Al-doped rutile TiO2 with 2 Al replacing Ti and 1 O vacancy per 8 formula units, film orientation: (100), biaxial strain: -2%, configuration: lowest-energy found, space group: P1, axes: ideal rutile, single domain, T: 0 K, strain fixed
functional: GGA-PBEsol
remark: the same calculation in r2SCAN+rVV10 missed its lab check; r2SCAN+rVV10 missed a lab check of how strain shifts anatase's soft mode; undoped rutile TiO2 comes out much too soft
field-induced polarization perpendicular to the film at 1 MV/cm, for the softer field polarity: 2.73 μC/cm2
out-of-plane Wst at 1 MV/cm (softer field polarity): 1.38 J/cm³